compound  case  functional  remark  net Bader charge of the ruthenium atom in the ground state [e]  Bader charge on Ru in the core-hole state, including the charge of the hole [e]  range of initial-state Ru 3d5/2 core-level shifts among like atoms (max − min) [eV]
Ru(0001) with a quarter monolayer of atomic oxygen adsorbed at hcp hollows in a (2×2) arrangement  surface Ru atom (bonded to 9 Ru, and to F of the adsorbate; 1.2 Å below the adsorbate-free surface's top heavy atom; one of 2 alike) beside intact adsorbed WF6, coverage = 0.99/nm2  r2SCAN on r2SCAN+rVV10 geometries  partly dissociated, with a bond stretched by over 18%; a bond of the surface opens  0.26  -0.05  0.15